Calculated properties

With HSE06, we obtain for interstitial Hf (Hf(i)) in baddeleyite-type HfO2 (charge -1, spin 1/2, about C1 symmetry, nucleus: Hf with 7 O at 2.08 to 2.32 Å and 1 Hf at 2.61 Å, 2.61 Å from the atom with the most spin) a net spin on the atom (in its Voronoi cell) of 0.133 electrons, a net s spin on the atom (in its PAW sphere) of 0.001 electrons, a net p spin on the atom (in its PAW sphere) of 0.002 electrons and a net d spin on the atom (in its PAW sphere) of 0.128 electrons.
Calculations on interstitial Fe in 4H-SiC [P63mc] (4H polytype, charge 0, spin 1, about C3v symmetry, nucleus: Si with 4 C at 1.87 to 1.94 Å and 1 Fe at 2.33 Å, 2.33 Å from the atom with the most spin, mean of 3 alike) with PBEsol on HSE06 geometries yield a net spin on the atom (in its Voronoi cell) of 0.005 electrons.
Calculations on the complex formed by the H interstitial and antisite Si on the N sublattice (H(i)–Si(N)) in β-Si3N4 (charge -1, spin 1/2, on the N site with 3 Si at a mean 1.74 Å, about C1 symmetry, nucleus: Si with 1 H at 1.57 Å and 3 Si at 2.14 to 2.22 Å, part of the defect and with the most spin) with HSE06 (remark: this charge is never the stable one) yield a net spin on the atom (in its Voronoi cell) of 0.253 electrons, a net s spin on the atom (in its PAW sphere) of 0.053 electrons, a net p spin on the atom (in its PAW sphere) of 0.023 electrons and a net d spin on the atom (in its PAW sphere) of 0.031 electrons.
Calculations on substitutional Au (Au(Si)) in c-Si (charge 0, spin 1/2, about C1 symmetry, nucleus: Si with 3 Si at 2.30 to 2.39 Å and 1 Au at 2.41 Å, 3.82 Å from the atom with the most spin) with HSE06 (remark: not the lowest state that a search found; the ground state is unsure) yield a net spin on the atom (in its Voronoi cell) of -0.056 electrons, a net s spin on the atom (in its PAW sphere) of -0.006 electrons, a net p spin on the atom (in its PAW sphere) of -0.029 electrons and a net d spin on the atom (in its PAW sphere) of 0.004 electrons.
Calculations on the Fe interstitial (Fe(i)) in α-quartz SiO2 [No. 154] (charge +1, spin 3/2, about C2 symmetry, nucleus: Si with 4 O at 1.60 to 1.65 Å, 2.94 Å from the atom with the most spin, mean of 2 alike) with DD-PBE0 on HSE06 geometries yield a net spin on the atom (in its Voronoi cell) of -0.003 electrons.